| compound | symmetry | system | functional | mean atomic volume [Å3/atom] |
|---|---|---|---|---|
| ordered Pb$_{2}$CSi$_{0.5}$Ge$_{0.5}$ | Pm | (1,1) superlattice | WC | 25.1 |
| Co$_{4}$NiCu$_{3}$ | P2 | - | MACE-MPA-0 (machine-learned potential) | 11.3 |